Calculated properties

CaAu2ZnGa (I-4m2, #119), 197Au Mössbauer spectrum by DFT-r2SCAN → quadrupole splitting (Au) -1.82 mm/s, field gradient Vzz (Au) -16.6 ×10²¹ V/m², field gradient's asymmetry (Au) 0.46
Ba3Au2Sb2 (C2/m, #12), 197Au Mössbauer spectrum by r2SCAN+rVV10 → quadrupole splitting (Au) 4.21 mm/s, field gradient Vzz (Au) 39.7 ×10²¹ V/m², field gradient's asymmetry (Au) 0.06
YPd3Au2 (Cmmm, #65), 197Au Mössbauer spectrum by DFT-r2SCAN → quadrupole splitting (Au) -1.34 mm/s, field gradient Vzz (Au) -12.4 ×10²¹ V/m², field gradient's asymmetry (Au) 0.27
Pb2AuI7 (P-1, #2), 197Au Mössbauer spectrum by r2SCAN+rVV10 → quadrupole splitting (Au) 0.44 mm/s, field gradient Vzz (Au) 3.98 ×10²¹ V/m², field gradient's asymmetry (Au) 0.50
TaRhIr (P63/mmc, #194), 193Ir Mössbauer spectrum by DFT-r2SCAN → quadrupole splitting (Ir) -2.20 mm/s, field gradient Vzz (Ir) -14.3 ×10²¹ V/m², field gradient's asymmetry (Ir) 0.00
Y3AuS6 (P-1, #2), 197Au Mössbauer spectrum by DFT-r2SCAN → quadrupole splitting (Au) 1.91 mm/s, field gradient Vzz (Au) 17.9 ×10²¹ V/m², field gradient's asymmetry (Au) 0.18
ScZrAu2Ga2 (P-6m2, #187), 197Au Mössbauer spectrum by DFT-r2SCAN → quadrupole splitting (Au) 2.70 mm/s, field gradient Vzz (Au) 25.5 ×10²¹ V/m², field gradient's asymmetry (Au) 0.00
K4RhIr3S8 (R-3m, #166), 193Ir Mössbauer spectrum by DFT-r2SCAN → quadrupole splitting (Ir) 1.55 mm/s, field gradient Vzz (Ir) 10.0 ×10²¹ V/m², field gradient's asymmetry (Ir) 0.18
NiIr2Zn3 (Cmmm, #65), 193Ir Mössbauer spectrum by DFT-r2SCAN → quadrupole splitting (Ir) 0.11 mm/s
AuScGeS3 (Cmcm, #63), 197Au Mössbauer spectrum by DFT-r2SCAN → quadrupole splitting (Au) -4.40 mm/s, field gradient Vzz (Au) -41.4 ×10²¹ V/m², field gradient's asymmetry (Au) 0.11
Co2RhIr (I-4m2, #119), 193Ir Mössbauer spectrum by DFT-r2SCAN → quadrupole splitting (Ir) -0.36 mm/s, field gradient Vzz (Ir) -2.34 ×10²¹ V/m², field gradient's asymmetry (Ir) 0.00
AuZn8Ga2 (C2/m, #12), 197Au Mössbauer spectrum by DFT-r2SCAN → quadrupole splitting (Au) 1.07 mm/s, field gradient Vzz (Au) 9.90 ×10²¹ V/m², field gradient's asymmetry (Au) 0.34
CoIr4Ga3 (I4/mmm), 193Ir Mössbauer spectrum by DFT-r2SCAN → quadrupole splitting (Ir) 0.60 mm/s, field gradient Vzz (Ir) 3.72 ×10²¹ V/m², field gradient's asymmetry (Ir) 0.53
K3IrF6 (P21/c, #14), 193Ir Mössbauer spectrum by DFT-r2SCAN → quadrupole splitting (Ir) 0.26 mm/s, field gradient Vzz (Ir) 1.58 ×10²¹ V/m², field gradient's asymmetry (Ir) 0.63
LaAu2Zn4 (P42/mnm, #136), 197Au Mössbauer spectrum by DFT-r2SCAN → quadrupole splitting (Au) 2.25 mm/s, field gradient Vzz (Au) 21.0 ×10²¹ V/m², field gradient's asymmetry (Au) 0.26
MgIr2Zn (C2/m), 193Ir Mössbauer spectrum by DFT-r2SCAN → quadrupole splitting (Ir) 0.85 mm/s, field gradient Vzz (Ir) 5.52 ×10²¹ V/m², field gradient's asymmetry (Ir) 0.13
ZrPtAu (Cmcm), 197Au Mössbauer spectrum by DFT-r2SCAN → quadrupole splitting (Au) -1.43 mm/s, field gradient Vzz (Au) -13.4 ×10²¹ V/m², field gradient's asymmetry (Au) 0.11
PtAu2Sn2Bi2 (C2/m, #12), 197Au Mössbauer spectrum by DFT-r2SCAN → quadrupole splitting (Au) 0.98 mm/s, field gradient Vzz (Au) 9.17 ×10²¹ V/m², field gradient's asymmetry (Au) 0.15
K2La2IrO7 (R-3c, #167), 193Ir Mössbauer spectrum by DFT-r2SCAN → quadrupole splitting (Ir) 0.64 mm/s, field gradient Vzz (Ir) 4.13 ×10²¹ V/m², field gradient's asymmetry (Ir) 0.04
Pt5Au (C2/m, #12), 197Au Mössbauer spectrum by DFT-r2SCAN → quadrupole splitting (Au) -0.19 mm/s, field gradient Vzz (Au) -1.77 ×10²¹ V/m², field gradient's asymmetry (Au) 0.23
Hf3Ni2Ir (Cmmm, #65), 193Ir Mössbauer spectrum by DFT-r2SCAN → quadrupole splitting (Ir) -2.85 mm/s, field gradient Vzz (Ir) -16.6 ×10²¹ V/m², field gradient's asymmetry (Ir) 0.86
ScAg2Au (I-4m2), 197Au Mössbauer spectrum by DFT-r2SCAN → quadrupole splitting (Au) -1.03 mm/s, field gradient Vzz (Au) -9.74 ×10²¹ V/m², field gradient's asymmetry (Au) 0.00
IrPdIn2 (P4/mmm, #123), 193Ir Mössbauer spectrum by DFT-r2SCAN → quadrupole splitting (Ir) 1.04 mm/s, field gradient Vzz (Ir) 6.77 ×10²¹ V/m², field gradient's asymmetry (Ir) 0.00
La2IrZn3 (Cm), 193Ir Mössbauer spectrum by DFT-r2SCAN → quadrupole splitting (Ir) 4.57 mm/s, field gradient Vzz (Ir) 27.3 ×10²¹ V/m², field gradient's asymmetry (Ir) 0.73
Y3MgIr2PdZn2 (Amm2), 193Ir Mössbauer spectrum by DFT-r2SCAN → quadrupole splitting (Ir) 3.19 mm/s, field gradient Vzz (Ir) 20.1 ×10²¹ V/m², field gradient's asymmetry (Ir) 0.42
La2Ru4IrB4 (Fmmm, #69), 193Ir Mössbauer spectrum by DFT-r2SCAN → quadrupole splitting (Ir) 3.69 mm/s, field gradient Vzz (Ir) 21.0 ×10²¹ V/m², field gradient's asymmetry (Ir) 0.94
LaNiIr2 (R-3m, #166), 193Ir Mössbauer spectrum by DFT-r2SCAN → quadrupole splitting (Ir) -3.94 mm/s, field gradient Vzz (Ir) -25.5 ×10²¹ V/m², field gradient's asymmetry (Ir) 0.08
NiIrCu2 (C2/m, #12), 193Ir Mössbauer spectrum by DFT-r2SCAN → quadrupole splitting (Ir) 1.07 mm/s, field gradient Vzz (Ir) 6.41 ×10²¹ V/m², field gradient's asymmetry (Ir) 0.73
LaAuAl4Ge2 (R-3m), 197Au Mössbauer spectrum by DFT-r2SCAN → quadrupole splitting (Au) 0.62 mm/s, field gradient Vzz (Au) 5.86 ×10²¹ V/m², field gradient's asymmetry (Au) 0.00
Sc4AuPSe2 (P2/m), 197Au Mössbauer spectrum by DFT-r2SCAN → quadrupole splitting (Au) -1.76 mm/s, field gradient Vzz (Au) -14.5 ×10²¹ V/m², field gradient's asymmetry (Au) 0.96
MnCr2IrO8 (Cmmm, #65), 193Ir Mössbauer spectrum by DFT-r2SCAN → quadrupole splitting (Ir) 2.39 mm/s, field gradient Vzz (Ir) 14.8 ×10²¹ V/m², field gradient's asymmetry (Ir) 0.52
FeAuO3 (C2/m, #12), 197Au Mössbauer spectrum by DFT-r2SCAN → quadrupole splitting (Au) -0.69 mm/s, field gradient Vzz (Au) -6.23 ×10²¹ V/m², field gradient's asymmetry (Au) 0.55